{"compound": "Ba2NiThO6", "space_group": "Fm-3m", "system": "compare: mixture", "method": "RPBE", "GGA-RPBE energy gap [eV]": 1.07}